DFT results

hybrid DFT (HSE06) gives Cm6HfO12 in R-3 a calculated band-gap energy of 0.00 eV.